Computed values

crystal, space group, case, theory, remark, result
MnMoV6, "P4/mmm, #123", -, r2SCAN, -, hyperbolic window width ΔE 0.00 eV; chroma 6; lightness index L* 82; color coordinate a* -1; b* (yellowness/blueness) 6; lowest principal plasma energy 4.04 eV
MoOF3 (molybdenum oxytrifluoride), "P2_1/c, #14", -, r2SCAN, -, magnetic moment 0.00 μ_B/atom
Al5As3Se2S, "Pmm2, #25", -, HSE06, -, calculated direct gap E_g^dir 2.53 eV; calculated fundamental gap including spin–orbit effects 2.50 eV; ρ_calc 3.48 g/cc; E_compound − E_competing phases 16 meV/atom
BaSrSmSbO6, F-43m, -, r2SCAN, -, ρ_calc 6.44 g/cc; E_compound − E_competing phases 39 meV/atom
Ca3Ti2O7, Cmcm, wavelength: 589, HSE06, -, "n(589 nm, HSE06) 2.11; HSE06 birefringence at 589 nm 0.052"
In3GaN4, Cm, -, r2SCAN, -, bulk modulus K 150 GPa
GaAgTeS, "Cc, #9", -, r2SCAN+rVV10, -, magnetic moment 0.00 μ_B/atom
Sc2SrF8, "C2/m, #12", -, r2SCAN, -, magnetic moment 0.00 μ_B/atom
SnCa3F2, "Pnma, #62", temperature: 300, r2SCAN, -, "phonon thermal conductivity κ_ph in the direction where it is highest, from the Boltzmann equation with r2SCAN at 300 K 3.16 W/m-K; isotope-pure κ_ph at T = 300 K, averaged over directions (BTE, r2SCAN) 2.04 W/m-K; relative weight of four-phonon processes in the scattering of heat-conducting phonons at 300 K (r2SCAN Boltzmann transport) 13.7 %; phonon mean free path at 50% cumulative lattice thermal conductivity at 300 K (BTE, r2SCAN) 7.8 nm; r2SCAN phonon thermal conductivity in the a direction at 300 K from Boltzmann transport theory 1.66 W/m-K; κ_L along b at 300 K (r2SCAN, phonon BTE) 1.22 W/m-K"
Pt3Co7, "C2/m, #12", -, r2SCAN, -, shear modulus 95 GPa; modulus of elasticity in tension 247 GPa
Ni2Mg3Ho2 (101) surface, "Cmmm, #65", treated as non-magnetic, r2SCAN, -, WF 3.63 eV
La4O4SeS2, Amm2, -, DD-RSH-CAM with spin-orbit coupling, -, calculated energy band gap 3.62 eV
GaPtZr, "P-62c, #190", -, r2SCAN, -, ρ_calc 11.23 g/cc; E_compound − E_competing phases -87 meV/atom; cohesive energy 5.81 eV atom⁻¹; Fermi-level density of states 0.37 per eV per atom
Li3Zn3Ti6O16, P21, -, HSE06, -, E_form -2.72 eV atom⁻¹
GdHI2, "P6_3/mmc, #194", -, "HSE06 with spin-orbit coupling where it matters, at 300 K", without spin-orbit coupling, HSE06 electron DOS mass 3.50 mₑ
Al2Mg2Se5, "P-3m1, #164", -, vdW-DF3-opt2, -, magnetic moment 0.00 μ_B/atom
WMn3O6, "R-3, #148", temperature: 300, "Boltzmann equation in PET-OMat, on a structure that the potential relaxed and DFT didn't", without scattering by spins, "average lattice thermal conductivity at 300 K from the Boltzmann transport equation with a machine-learned potential 1.96 W/m-K; lattice contribution to the thermal conductivity at 300 K, maximum over all directions (Boltzmann transport, machine-learnt potential) 2.00 W/m-K; min. principal κ_L (300 K, BTE, MLIP) 1.88 W/m-K; κ_L,max/κ_L,min at 300 K (MLIP, BTE) 1.07; direction-averaged LTC in the isotopically pure limit at 300 K (MLP-based phonon BTE) 1.96 W/m-K; lattice thermal conductivity κ_a at 300 K (Boltzmann transport, ML potential) 2.00 W/m-K"
Pr2Rh2Cu, Cmce, (110) surface, PBEsol, -, WF 3.36 eV
Tl4Si5O12, "C2/c, #15", -, HSE06, -, calculated direct gap E_g^dir 4.16 eV
CsPrHgTe3, Cmcm, -, r2SCAN+rVV10, -, E_form -1.21 eV atom⁻¹
1:2 ordered perovskite barium cobalt tantalate, -, -, r2SCAN+U, -, bulk modulus K 152 GPa
CaMo2O4, Fd-3m, -, r2SCAN+U, without scattering by spins, "a-axis lattice thermal conductivity κ_lat at 300 K (r2SCAN+U, phonon BTE) 13.79 W/m-K; κ_lat,b (300 K, BTE, r²SCAN+U) 13.79 W/m-K; c-axis lattice thermal conductivity at 300 K from the Boltzmann transport equation with r2SCAN+U 13.79 W/m-K; lattice thermal conductivity along the most conductive direction at 300 K (BTE, r2SCAN+U) 13.79 W/m-K; κ_l,avg (300 K, isotopically pure, BTE, r²SCAN+U) 14.24 W/m-K"
Lu2CBi, "P6_3/mmc, #194", -, r2SCAN, -, magnetic moment 0.00 μ_B/atom
LiNbO3-type manganese titanate, -, temperature: 300, HSE06, without scattering by spins, "phonon thermal conductivity in the direction of highest conductivity at 300 K from HSE06 Boltzmann transport calculations 6.72 W/m-K; mean phonon thermal conductivity κ_ph at 300 K for isotopically pure material (Boltzmann transport, HSE06) 6.64 W/m-K; aa component of the lattice thermal conductivity tensor at 300 K (phonon Boltzmann equation, DFT-HSE06) 6.72 W/m-K; HSE06 phonon thermal conductivity in the b direction at 300 K from Boltzmann transport theory 6.72 W/m-K; c-axis κ_l at T = 300 K obtained by solving the BTE at the HSE06 level 6.44 W/m-K"